Computed values

r²SCAN run on Sc6Ru5In (Immm, no. 71) finished: modulus of rigidity = 61.6 GPa, E = 161 GPa, Poisson's coefficient ν = 0.30, ρ_calc = 7.20 g/cm^3, bulk modulus −V(∂P/∂V) = 137 GPa, universal elastic anisotropy index = 0.08